Compound; Case; Method; Remark; Zn 1s binding energy shift in the initial-state approximation, relative to the Zn mean in the pristine film [eV]; Defect-induced initial-state shift in the Zn 1s binding energy of the same atom [eV]
amorphous InGaZnO4; "Zn atom (bonded to 4 O; 2.52 Å from the defect) at an O vacancy holding one H (charge -1; as H on metal; the missing O was bonded to 3 In; nearest metals In at 1.9 Å, In at 2.0 Å, In at 2.2 Å, Zn at 3.0 Å and In at 3.1 Å)"; DFT-r2SCAN; "not checked against measurements; a learned potential made the glass; it may ionize in a larger cell; metals trap two of the electrons, and in HSE06 such forms are almost never as stable as charge +1; without the cell's charged background, about 0.2 eV higher per unit of positive charge; with the core hole its sign may differ"; 0.21; 0.13
gallium zinc oxide (amorphous, 2 Ga per 1 Zn); "Zn atom (neighbours O at 1.90, 1.90 and 1.94 Å; nearest metal Zn at 2.97 Å; 2.58 Å from the defect) at an O vacancy (charge +2; the missing O was bonded to 2 Ga and 1 Zn; nearest metals Zn at 2.6 Å, Ga at 2.9 Å, Ga at 3.0 Å, Ga at 3.1 Å and Ga at 3.2 Å)"; DFT-r2SCAN; "not checked against measurements; a learned potential made the glass; without the cell's charged background, about 0.2 eV higher per unit of positive charge; with the core hole its sign may differ"; 0.56; 0.79